Q: What does r²SCAN+rVV10 give for PH3 adsorbed on bare Ni(100) (coverage 1.04 per nm², intact) (remark: this method missed its lab check; at best metastable, as a reacted form is lower in r2SCAN+rVV10)?
A: The adsorption energy (negative if bound) is -1.70 eV.

Q: What does PBEsol ΔSCF on r²SCAN+rVV10 geometries give for an N atom (in C8H26HfN4; bonded to H, 2 C and Hf) of reacted Hf(NMe2)4 (turned into C8H26HfN4 (with H2 from the slab, on O)) on ZrO2(001) (monoclinic, hydroxylated, bridging OH at 7.5 nm⁻²) (coverage 0.93 per nm²) (remark: not checked against measurements; other products may be lower)?
A: The core-level N 1s binding-energy shift (relative to N bonded to 2 C and Hf in gaseous Hf(NMe2)4) is 2.11 eV.

Q: What does PBEsol give for a single Ti atom adsorbed on the bare (-111) surface of monoclinic HfO2 (unreacted with the surface) (remark: the same calculation in r2SCAN+rVV10 missed its lab check; rests on an intact structure that is metastable against reacting with the surface)?
A: The binding energy against the free atom (positive if bound) is 3.18 eV.

Task: estimate the PBEsol result for the band of the antisymmetric C-H stretch of CH3 bonded to Al (10 modes per cell) at the reacting site after the step O-SiMe3* + Al2Me6 → O-Al2Me5* + SiMe4 (earlier: SiMe3(NMe2) binds at O-H and loses NMe2 as HNMe2) on hydroxylated α-Al2O3(0001) surface with 15.3 bridging OH groups per nm² (1.4 nm² cell) (remark: not checked against measurements; the product may have lower forms; rough, from few k-points).
Answer: infrared intensity (per cell, summed over both in-plane directions) 130 km/mol

Q: What does rev-vdW-DF2//r²SCAN+rVV10 give for the reaction NH2* + H2O → OH* + NH3 (surface group's replacement) on amorphous Si2N2O with 1.7 NH2, 3.4 OH and 3.4 NH per nm² (1.18 nm² cell) (remark: not checked against measurements; one patch of a glass that a learned potential made)?
A: The adsorption energy before reaction (negative if bound) is -0.83 eV and the reaction energy (from the separated reactants to the separated products, at the best site found) is -0.45 eV.

Task: estimate the RPBE ΔSCF on r²SCAN+rVV10 geometries result for a surface Rh atom (bonded to H and 9 Rh, and to C of the adsorbate; 0.1 Å above the adsorbate-free surface's top heavy atom) beside the adsorbed product of the step OMe* → O* + CH3* (earlier: OMe is adsorbed alone) on pristine rhodium (111) substrate (coverage 1.01 per nm²) (remark: the product may have lower forms).
Answer: core-level Rh 3d5/2 binding energy (from the Fermi level, calibrated to one measured line) 306.91 eV and core-level Rh 3d5/2 binding-energy shift (relative to the substrate's own line) -0.31 eV

Q: What does transition-state theory on RPBE//r²SCAN+rVV10 give for the ligand transfer F* + SiCl3(CH3) → Cl* + SiFCl2(CH3), which hands Cl to a top Mg atom (originally bonded to 5 F) on MgF2(110) (1.58 nm² cell) (remark: r2SCAN+rVV10 missed its lab check on barriers)?
A: The log10 of the rate of crossing the barrier in s⁻¹ (from the gas at 1 Torr, per free site, 150 °C) is -12.0, the log10 of the rate of crossing the barrier in s⁻¹ (from the gas at 1 Torr, per free site, 250 °C) is -9.6 and the log10 of the rate of crossing the barrier in s⁻¹ (from the gas at 1 Torr, per free site, 350 °C) is -8.0.

Q: What does ωB97X-D3(BJ) give for Si(CH3)3(N(CH3)2)(g) + HBr(g) → SiBr(CH3)3(g) + HN(CH3)2(g)?
A: The Si-Br distance (new bond in the first product) is 2.24 Å, the Si-Br Mayer bond order (new bond in the first product) is 1.06, the Hirshfeld charge on the Si in the first product is 0.37 e, the H-N distance (new bond in the second product) is 1.01 Å and the H-N Mayer bond order (new bond in the second product) is 0.98.

Task: estimate the r²SCAN+rVV10 result for MoCl5 on substrate-free monolayer h-BN (coverage 0.74 per nm², intact).
Answer: net Bader charge on the adsorbate -0.03 e, vacuum level shift on adsorption -0.32 eV and magnitude of the adsorbate's Hirshfeld spin moment 1.00 μB

Task: estimate the rev-vdW-DF2 result for HI adsorbed on the mixed aluminum/rhodium-terminated (110) face of RhAl already covered with 4.9 iodine atoms per square nanometer (1.01 nm² cell) (remark: an adsorbed state may be short-lived).
Answer: net Bader charge on the adsorbate -0.04 e, work function change on adsorption 0.03 eV and highest harmonic wavenumber of the adsorbate 1994 cm-1

Q: What does transition-state theory on rev-vdW-DF2//r²SCAN+rVV10 give for the reaction N2H4 → NHNH2* + H* (dissociative adsorption) on bare (110) face of rutile TiO2 (1.15 nm² cell) (remark: r2SCAN+rVV10 missed its lab check on barriers; sensitive to the slab's thickness)?
A: The log10 of the rate constant of crossing the barrier in s⁻¹ (from the adsorbed state, 100 °C) is 6.5, the log10 of the rate constant of crossing the barrier in s⁻¹ (from the adsorbed state, 200 °C) is 7.8, the log10 of the rate constant of crossing the barrier in s⁻¹ (from the adsorbed state, 300 °C) is 8.6 and the log10 of the rate constant of crossing the barrier in s⁻¹ (from the adsorbed state, 400 °C) is 9.2.

Q: What does HSE06-D3(BJ)//r²SCAN+rVV10 give for the etch step Cl2(g) → Cl (on a further Si and its neighbour Si) + Cl (on the site's own Si), with the surface's Si-Si parted (the first reaction of Cl2 near the Si-Si chain bond of (*Si)(*SiF)2SiF) on slab of Si(110) whose top-layer atoms are each capped with one F (1.25 nm² cell) (remark: not checked against measurements)?
A: The adsorption energy before reaction (negative if bound) is -0.22 eV and the reaction energy (from the separated reactants to the product) is -0.86 eV.